Computed values

| Compound | Space group | Case | Theory | Remark | Principal ¹¹⁹Sn hyperfine value (smallest in size) [MHz] | Principal ¹¹⁹Sn hyperfine value (middle in size) [MHz] | Principal ¹¹⁹Sn hyperfine value (largest in size) [MHz] |
|---|---|---|---|---|---|---|---|
| tetragonal rutile stannic oxide | - | Mg-on-Sn substitution (Mg_Sn), charge 0, spin 1, about C2v symmetry, nucleus: Sn with 6 O at 2.05 to 2.08 Å, 4.82 Å from the atom with the most spin, mean of 4 alike | HSE06 | the isotropic part lacks core polarization | 5.98 | 7.06 | 7.15 |
| monoclinic hafnium dioxide | #14 | Sn-on-Hf substitution complexed with an O vacancy (Sn_Hf–V_O), charge +1, spin 1/2, on the O site with 3 Hf at a mean 2.08 Å, about C1 symmetry, nucleus: Sn with 6 O at 2.07 to 2.33 Å, part of the defect and with the most spin | HSE06 | this charge is never the stable one; the isotropic part lacks core polarization | -11486 | -11495 | -12026 |
| alpha-quartz SiO2 | P3221 | C on Si's site next to Sn on Si's site, charge +1, spin 1/2, about C1 symmetry, nucleus: Sn with 4 O at 1.88 to 1.99 Å, part of the defect, 3.41 Å from the atom with the most spin | HSE06 | the isotropic part lacks core polarization | -0.83 | -0.86 | -2.82 |
| diamond cubic elemental silicon | - | substitutional Sn atom complexed with the C interstitial (Sn_Si–Cᵢ), charge +1, spin 1/2, about Cs symmetry, nucleus: Sn with 4 Si at 2.55 to 2.70 Å, part of the defect, 3.88 Å from the atom with the most spin | HSE06 | sensitive to the k-mesh; the isotropic part lacks core polarization | 6.49 | 10.1 | 11.5 |
| beta-Si3N4 | P63/m | Sn on Si's site, charge -1, spin 1/2, about Cs symmetry, nucleus: Sn with 4 N at 2.03 to 2.11 Å, part of the defect and with the most spin | HSE06 | this charge is never the stable one; the isotropic part lacks core polarization | -11247 | -11251 | -11852 |
| wurtzite zinc(II) oxide | #186 | Sn-on-Zn substitution complexed with a Zn vacancy (Sn_Zn–V_Zn), charge +2, spin 1, about Cs symmetry, nucleus: Sn with 5 O at 1.93 to 2.33 Å, part of the defect, 4.42 Å from the atom with the most spin | HSE06 | the isotropic part lacks core polarization | 5.68 | 6.21 | 6.46 |
| sapphire (aluminium oxide) | - | Sn-on-Al substitution (Sn_Al), charge 0, spin 1/2, about C3 symmetry, nucleus: Sn with 6 O at 2.07 to 2.21 Å, part of the defect and with the most spin | HSE06 | this charge is never the stable one; the isotropic part lacks core polarization | -24556 | -24556 | -24753 |
| indium gallium zinc oxide | #10 | Sn-on-In substitution complexed with a Ga vacancy (Sn_In–V_Ga), Ga and Zn ordered in rows, charge -1, spin 1/2, on the In site with 6 O at a mean 2.19 Å, about C1 symmetry, nucleus: Sn with 6 O at 2.01 to 2.14 Å, part of the defect, 4.86 Å from the atom with the most spin | HSE06 | the isotropic part lacks core polarization | 9.14 | 10.3 | 10.4 |